Computed values

A freestanding 0.87 nm thick membrane with (111) surface orientation, made of TiSi₂ (titanium silicide) (space group Fddd) (cell setting a shortest and c longest, 14 layers thick, Si termination top and bottom with the cut 0.28 Å above the next Si layer, ordered adsorbed N at 4.4 nm⁻² on the top side only) was studied in r²SCAN (remark: not checked against measurements; for the clean film: partly reconstructed from the ideal cut), where its E_ads per N atom (vs. ½ N₂, negative = exothermic, ZPE excluded) equals -1.36 eV.